Simulation summary

LAK on r2SCAN geometries run on glassy InGaZnO4, O atom (bonded to 2 In and 1 Ga; to 1 In and 2 Ga without the defect; 3.20 Å from the defect) at an O vacancy (charge 0; the missing O was bonded to 1 In, 1 Ga and 2 Zn; nearest metals Zn at 1.5 Å, Ga at 2.0 Å, Zn at 2.3 Å, In at 2.9 Å and Ga at 3.3 Å) (remark: such values missed their lab check; a learned potential made the glass) finished: quadrupole coupling C_Q of ¹⁷O = 4.99 MHz